Simulation summary

Within HSE06//r2SCAN+rVV10, the removal of one surface atom as SiF2(g) on H-passivated Si(110) slab, one H per top Si atom, with 1.6 HF per square nanometre adsorbed on it (1.25 nm² cell) (remark: not checked against measurements; a rebuilt layer, which a real surface needn't reach; an upper bound) is found to have a removal energy (at the easiest site found, with any ligands taken from the surface) of 1.47 eV.
Within hybrid DFT (HSE06), Lu_W defect in a free-standing 2H-WS₂ monolayer (remark: such values missed their lab check) is found to have a transition level above valence band (+1/0) of -0.04 eV, a transition level below conduction band (+1/0) of 2.40 eV, a transition level relative to the vacuum level (+1/0) of -6.15 eV, a transition level above valence band (0/-1) of 0.99 eV, a transition level below conduction band (0/-1) of 1.37 eV and a transition level relative to the vacuum level (0/-1) of -5.12 eV.
A Ta atom (bonded to 4 N at 2.10 to 2.28 Å and 1 O at 2.16 Å; 2.3 Å from the defect's centre; in the electrode's outer plane) at an N vacancy (0.3 Å outside the electrode's outer plane) in a stack of amorphous HfO2 between TaN(001) electrodes with 4.8 more O per nm² was studied in PBEsol ΔSCF on r2SCAN geometries (remark: atoms' shifts narrowly missed their lab check; one small model of the interface; the stack has a lower, rebuilt form; includes a wider rearrangement of the stack; atoms move off their sites), where its difference of the Ta 4f binding energy from that of gaseous TaF5 (the solid's counted from the Fermi level, and the gas's from the vacuum level) equals -11.66 eV, its core-level Ta 4f binding-energy shift (relative to the mean line inside the electrode without the defect) equals -0.27 eV, its initial-state part of the Ta 4f shift (relative to the mean line inside the electrode without the defect) equals -0.34 eV and its final-state (screening) part of the Ta 4f shift (relative to the mean line inside the electrode without the defect) equals 0.07 eV.
The band of the C-H stretch of CH2 bonded to two Mo and N (the lower in wavenumber of 2 such; one mode per cell) at the reacting site after the step NMe2* → MeN=CH2* + H* (earlier: NMe2 is adsorbed alone) on bare molybdenum (110) substrate (1.1 nm² cell) was studied in rev-vdW-DF2 (remark: not checked against measurements; the product may have lower forms), where its infrared intensity (per cell, field normal to the surface) equals 0.1 km/mol.